DFT results

We ran r2SCAN on a (10$\bar{1}$0) slab of hexagonal SnAuSc (P6$_{3}$mc) (film 15.7 angstroms in thickness) and found that its γ$_{surf}$ is 1.41 J/m2.
We ran r2SCAN on the (110) surface of Sr2PdAg (P4/mmm) (7.9 Å film) and found that its γ$_{surf}$ is 0.59 J/m2.
When a (11$\bar{2}$0) slab of rhombohedral AgNiPt$_{2}$ (R$\bar{3}$m) (film 4.1 angstroms in thickness) is calculated with PET-OMat-S (machine-learned potential), the γ$_{surf}$ is 1.70 J/m2.
We ran r2SCAN on a (100) slab of tetragonal Bi$_{4}$Sc$_{5}$Se (I4/mmm) (film 8.3 angstroms in thickness) and found that its γ$_{surf}$ is 0.91 J/m2.
We ran HSE06 on a (110) slab of tetragonal FeMn$_{4}$Ta$_{5}$ (P4/mmm) (film 8.6 angstroms in thickness) (remark: doubtful: it includes the strain energy of another functional's geometry) and found that its γ$_{surf}$ is 2.39 J/m2.
We ran BEEF-vdW on a (110) slab of orthorhombic ZnTi$_{2}$Ge$_{3}$ (Amm2) (film 7.7 angstroms in thickness) (remark: doubtful: it includes the strain energy of another functional's geometry) and found that its γ$_{surf}$ is 1.20 J/m2.
We ran WC on a (010) slab of orthorhombic Zn$_{2}$Ag$_{5}$Ba (Immm) (film 3.8 angstroms in thickness) (remark: doubtful: it includes the strain energy of another functional's geometry) and found that its γ$_{surf}$ is 1.10 J/m2.
We ran HSE12 on a (001) slab of orthorhombic InSc$_{2}$N (Cmcm) (film 6.7 angstroms in thickness) (remark: doubtful: it includes the strain energy of another functional's geometry) and found that its γ$_{surf}$ is 1.06 J/m2.
We ran GAM on a (001) slab of tetragonal CaCs$_{4}$F$_{5}$ (I4/m) (film 9.0 angstroms in thickness) (remark: doubtful: it includes the strain energy of another functional's geometry) and found that its γ$_{surf}$ is 0.20 J/m2.
We ran r2SCAN on a (001) slab of tetragonal Cu$_{2}$Pd (I4/mmm) (film 17.8 angstroms in thickness) and found that its γ$_{surf}$ is 1.86 J/m2.
We ran MACE-MPA-0 (machine-learned potential) on a (101) slab of tetragonal Sn$_{2}$CeMg (I$\bar{4}$2m) (film 13.5 angstroms in thickness) and found that its γ$_{surf}$ is 0.77 J/m2.
We ran MACE-MPA-0 (machine-learned potential) on a (100) slab of orthorhombic AlAsO$_{4}$ (aluminum arsenate) (Cmmm) (film 12.0 angstroms in thickness) and found that its γ$_{surf}$ is 1.72 J/m2.
We ran HSE06 on a (110) slab of tetragonal Ag$_{3}$Zr$_{2}$ (I4/mmm) (film 9.5 angstroms in thickness) (remark: doubtful: it includes the strain energy of another functional's geometry) and found that its γ$_{surf}$ is 1.48 J/m2.
When a (110) slab of monoclinic V$_{2}$TiBaO$_{8}$ (C2/m) (film 4.7 angstroms in thickness) is calculated with MACE-MPA-0 (machine-learned potential), the γ$_{surf}$ is 0.39 J/m2.
We ran PBEsol on a (11$\bar{2}$0) slab of trigonal AlBaLiF$_{6}$ (P312) (film 10.3 angstroms in thickness) and found that its γ$_{surf}$ is 0.56 J/m2.
We ran PBEsol+D3 on a (100) slab of orthorhombic ordered Rb$_{0.5}$Li$_{0.5}$Br (Immm) (film 8.5 angstroms in thickness) (remark: doubtful: it includes the strain energy of another functional's geometry) and found that its γ$_{surf}$ is 0.33 J/m2.
When a (100) slab of tetragonal Pt$_{3}$Ti (I4/mmm) (film 5.8 angstroms in thickness) is calculated with HISS (remark: doubtful: it includes the strain energy of another functional's geometry), the γ$_{surf}$ is 2.66 J/m2.
When the (010) surface of Ta5Pd (Cmmm) (13.5 Å film) is calculated with BEEF-vdW (remark: doubtful: it includes the strain energy of another functional's geometry), the γ$_{surf}$ is 2.88 J/m2.
We ran HSE06 on a (010) slab of orthorhombic PdV$_{4}$ (Fmmm) (film 8.5 angstroms in thickness) (remark: doubtful: it includes the strain energy of another functional's geometry) and found that its γ$_{surf}$ is 2.36 J/m2.
When a (100) slab of tetragonal SnAuCu (I4/mmm) (film 6.1 angstroms in thickness) is calculated with r2SCAN, the γ$_{surf}$ is 0.86 J/m2.
When the (100) surface of Ir4CuGa3 (I4/mmm) (6.4 Å film) is calculated with HSE06 (remark: doubtful: it includes the strain energy of another functional's geometry), the γ$_{surf}$ is 1.98 J/m2.
When a (001) slab of tetragonal CrBr$_{2}$ (chromium(II) bromide) (P4$_{2}$/mnm) (film 3.7 angstroms in thickness) is calculated with r2SCAN+rVV10, the γ$_{surf}$ is 0.32 J/m2.
When a (100) slab of tetragonal ScSr$_{2}$O$_{3}$F (P4/nmm) (film 6.0 angstroms in thickness) is calculated with r2SCAN+D3(BJ)-ATM (remark: doubtful: it includes the strain energy of another functional's geometry), the γ$_{surf}$ is 1.06 J/m2.
We ran PBEsol on a (10$\bar{1}$0) slab of hexagonal Al$_{3}$ZnSc$_{2}$ (P6$_{3}$/mmc) (film 9.2 angstroms in thickness) and found that its γ$_{surf}$ is 1.50 J/m2.
When the (100) surface of NdSeF (P4/nmm) (8.0 Å film) is calculated with PET-OMat-S (machine-learned potential), the γ$_{surf}$ is 0.62 J/m2.
We ran LDA on a (110) slab of tetragonal Ir$_{3}$Ru (P4/mmm) (film 5.7 angstroms in thickness) (remark: doubtful: it includes the strain energy of another functional's geometry) and found that its γ$_{surf}$ is 3.98 J/m2.
When the (10-10) surface of Hf2ZnC (P63/mmc) (11.2 Å film) is calculated with LDA (remark: doubtful: it includes the strain energy of another functional's geometry), the γ$_{surf}$ is 2.46 J/m2.
We ran TM on a (001) slab of tetragonal CdPb$_{4}$S$_{5}$ (I4/m) (film 5.9 angstroms in thickness) (remark: doubtful: it includes the strain energy of another functional's geometry) and found that its γ$_{surf}$ is 0.23 J/m2.
We ran PBEsol on a (110) slab of monoclinic Ca$_{8}$Sr$_{4}$Ba (C2/m) (film 10.3 angstroms in thickness) and found that its γ$_{surf}$ is 0.53 J/m2.
We ran HSE03 on the (110) surface of Ag3Cu (P4/mmm) (8.0 Å film) (remark: doubtful: it includes the strain energy of another functional's geometry) and found that its γ$_{surf}$ is 0.92 J/m2.
When a (100) slab of monoclinic Al$_{3}$Cu$_{8}$ (C2/m) (film 8.0 angstroms in thickness) is calculated with HSE06 (remark: doubtful: it includes the strain energy of another functional's geometry), the γ$_{surf}$ is 1.68 J/m2.
We ran PBEsol on a (100) slab of monoclinic WP$_{2}$ (tungsten diphosphide) (C2/m) (film 11.1 angstroms in thickness) and found that its γ$_{surf}$ is 1.80 J/m2.